Calculated properties

At the LAK on r2SCAN geometries level, a Ga atom (bonded to 5 O; 3.99 Å from the defect) at an O vacancy holding one H (charge -1; as H on metal; the missing O was bonded to 1 Ga and 2 Zn; nearest metals Ga at 1.7 Å, Zn at 1.9 Å, Zn at 2.1 Å, Ga at 3.2 Å and Ga at 3.6 Å) in amorphous InGaZnO4 (remark: such values missed their lab check; a learned potential made the glass; it may ionize in a larger cell; metals trap two of the electrons, and in HSE06 such forms are almost never as stable as charge +1) shows a ⁷¹Ga quadrupole coupling constant (C_Q) of 22.6 MHz.